First-principles data

Crystal, Space group, System, Theory, Remark, Result
HZO (HfZrO4), #7, "H_i-Y_Zr complex, net spin 1 μB at charge -1 and 0 μB at charge -2, in a metastable form at charge -2", r2SCAN, one charge is never the lowest (negative U); such values missed their lab check, "reorganisation energy λ for q = -1, starting at the q = -2 equilibrium geometry 1.88 eV"
rutile titania, -, "Ni_Ti, net spin 0 μB at charge 0 and 1 μB at charge -1", HISS, the same atoms are lower as another defect; the spin is unsure; a lower electronic state was found; depends on the cell's size; such values missed their lab check, "reorganisation energy λ for q = 0, starting at the q = -1 equilibrium geometry 1.13 eV; Huang–Rhys factor in charge state 0, starting from the geometry of charge state -1 25; effective harmonic phonon energy of the q = 0 potential energy curve in the 0/-1 configuration coordinate diagram 39 meV; reorganisation energy λ for q = -1, starting at the q = 0 equilibrium geometry 1.20 eV; Huang–Rhys factor in charge state -1, starting from the geometry of charge state 0 26; effective harmonic phonon energy of the q = -1 potential energy curve in the 0/-1 configuration coordinate diagram 41 meV"
wurtzite GaN, P63mc, "B on Ga's site next to Li on Ga's site, net spin 1 μB at charge -1 and 0 μB at charge -2", DD-r2SCAN, such values missed their lab check, "reorganisation energy λ for q = -1, starting at the q = -2 equilibrium geometry 0.78 eV; Huang–Rhys factor in charge state -1, starting from the geometry of charge state -2 16; effective harmonic phonon energy of the q = -1 potential energy curve in the -1/-2 configuration coordinate diagram 43 meV; reorganisation energy λ for q = -2, starting at the q = -1 equilibrium geometry 0.89 eV; Huang–Rhys factor in charge state -2, starting from the geometry of charge state -1 17; effective harmonic phonon energy of the q = -2 potential energy curve in the -1/-2 configuration coordinate diagram 48 meV"
IGZO (InGaZnO4), #10, "Va_In-Al_Zn complex, with its cations ordered, on the In site with 6 O neighbours at a mean 2.19 Å, net spin 1 μB at charge -1 and 0 μB at charge -2", HSE06, from an extrapolated curve; such values missed their lab check, "reorganisation energy λ for q = -1, starting at the q = -2 equilibrium geometry 1.04 eV; Huang–Rhys factor in charge state -1, starting from the geometry of charge state -2 32"
beta-Ga2O3, C2/m, "P on O's site, on the O site with 3 Ga neighbours at a mean 1.91 Å, net spin 1 μB at charge +2 and 0 μB at charge +1, in a metastable form at charge +1", DD-r2SCAN, one charge is never the lowest (negative U); such values missed their lab check, "reorganisation energy λ for q = +2, starting at the q = +1 equilibrium geometry 1.24 eV; Huang–Rhys factor in charge state +2, starting from the geometry of charge state +1 38; effective harmonic phonon energy of the q = +2 potential energy curve in the +2/+1 configuration coordinate diagram 28 meV; reorganisation energy λ for q = +1, starting at the q = +2 equilibrium geometry 1.27 eV; Huang–Rhys factor in charge state +1, starting from the geometry of charge state +2 36; effective harmonic phonon energy of the q = +1 potential energy curve in the +2/+1 configuration coordinate diagram 31 meV"
corundum (aluminum oxide), -, "Ta_i, net spin 2 μB at charge +1 and 1 μB at charge 0", HISS, such values missed their lab check, "reorganisation energy λ for q = +1, starting at the q = 0 equilibrium geometry 1.88 eV; Huang–Rhys factor in charge state +1, starting from the geometry of charge state 0 49; effective harmonic phonon energy of the q = +1 potential energy curve in the +1/0 configuration coordinate diagram 33 meV; reorganisation energy λ for q = 0, starting at the q = +1 equilibrium geometry 1.31 eV; Huang–Rhys factor in charge state 0, starting from the geometry of charge state +1 31; effective harmonic phonon energy of the q = 0 potential energy curve in the +1/0 configuration coordinate diagram 34 meV"
wurtzite aluminum nitride, -, "Ti_Al, net spin 0 μB at charge +1 and 1 μB at charge 0", HISS, such values missed their lab check, "reorganisation energy λ for q = +1, starting at the q = 0 equilibrium geometry 0.96 eV; Huang–Rhys factor in charge state +1, starting from the geometry of charge state 0 11; effective harmonic phonon energy of the q = +1 potential energy curve in the +1/0 configuration coordinate diagram 81 meV; reorganisation energy λ for q = 0, starting at the q = +1 equilibrium geometry 0.96 eV; Huang–Rhys factor in charge state 0, starting from the geometry of charge state +1 12; effective harmonic phonon energy of the q = 0 potential energy curve in the +1/0 configuration coordinate diagram 75 meV"
low quartz (silicon dioxide), -, "As_Si-Al_Si complex, net spin 1 μB at charge -1 and 0 μB at charge -2", HSE06, one charge is never the lowest (negative U); the pair isn't bound at some charges; such values missed their lab check, "reorganisation energy λ for q = -1, starting at the q = -2 equilibrium geometry 1.61 eV; Huang–Rhys factor in charge state -1, starting from the geometry of charge state -2 40; effective harmonic phonon energy of the q = -1 potential energy curve in the -1/-2 configuration coordinate diagram 34 meV; reorganisation energy λ for q = -2, starting at the q = -1 equilibrium geometry 1.86 eV; Huang–Rhys factor in charge state -2, starting from the geometry of charge state -1 43; effective harmonic phonon energy of the q = -2 potential energy curve in the -1/-2 configuration coordinate diagram 38 meV"